Computed values

crystal; space group; functional; result
LiHgNpO5; C2/c; r2SCAN; B0 54 GPa
Zn2CrTa2O8; P-1; HSE06; magnitude of the largest Cr magnetic moment within atomic spheres 3.10 μ_B
Zr5Si3S; P6_3/mcm; r2SCAN; formation energy from the elements -1.11 eV/atom
Ba2Pd6SbTe; C2/m; r2SCAN; "unscreened Drude plasma energy 2.70 eV; minimum principal-axis bare plasma energy ħω_p,min 2.46 eV; lowest volume plasmon energy Ep 21.24 eV; solar energy absorption of an opaque layer 52 %; visible light transmittance of a 10 nm film 31 %; spectral width of the indefinite-permittivity range 0.00 eV"
Mg2VPt9; P4/mmm; r2SCAN; "principal component of the electric field gradient at the magnesium site 0.11 ×10²¹ V/m²; magnesium electric field gradient (EFG) asymmetry parameter 0.00; magnitude of the Mg quadrupole coupling constant 0.536 MHz; highest-frequency Mg NQR line 0.161 MHz; principal component of the electric field gradient at the vanadium site -0.61 ×10²¹ V/m²; vanadium electric field gradient (EFG) asymmetry parameter 0.00"
C6H11O5N; P1; r2SCAN + spin-orbit coupling; r2SCAN band gap with spin-orbit coupling 5.32 eV
Ba4HfRu3O12; R-3m; r2SCAN; "elastic shear modulus 47.5 GPa; E-modulus 127 GPa; negative ratio of transverse to axial strain 0.34; ρ_calc 7.25 g/cc; bulk modulus 132 GPa; universal elastic anisotropy index 1.9"
Pd4Au3Sb; I4/mmm; r2SCAN; "Pd 4d projected DOS at the Fermi level (states/eV per Pd atom) 0.28; Au 5d projected DOS at the Fermi level (states/eV per Au atom) 0.10; Sb 5s projected DOS at the Fermi level (states/eV per Sb atom) 0.10; Sb 5p projected DOS at the Fermi level (states/eV per Sb atom) 0.48"
Np2N2Se; P-3m1; r2SCAN; effective mass of electrons 3.00 m₀
C14H26NiO6; P-1; r2SCAN+rVV10; "convex hull distance ΔE_hull 116 meV per atom; cohesive energy per atom 4.45 eV/atom; ρ_calc 1.53 g/cc"
ordered TiIrGa0.5Al0.5; P-6m2; r2SCAN; total magnetic moment per atom 0.00 μB/atom
La6Mg2CoN; I4/m; r2SCAN; volume per atom 30.1 Å³ per atom
La2Cu15Ag2; R-3m; r2SCAN; DOS at EF 0.53 per eV per atom
PbSnCl6; R-3; r2SCAN+rVV10; effective mass of electrons 1.60 m₀
MnPd4Pt4; I4/mmm; r2SCAN; "principal component of the electric field gradient at the manganese site -0.79 ×10²¹ V/m²; manganese electric field gradient (EFG) asymmetry parameter 0.00; magnitude of the Mn quadrupole coupling constant 6.33 MHz; highest-frequency Mn NQR line 1.90 MHz; principal component of the electric field gradient at the palladium site 1.59 ×10²¹ V/m²; palladium electric field gradient (EFG) asymmetry parameter 0.68"
Li4NiCo3(PO4)4; Pm; r2SCAN+U; "opposite-spin valence band edge below the VBM 0.05 eV; opposite-spin conduction band edge above the CBM 0.01 eV"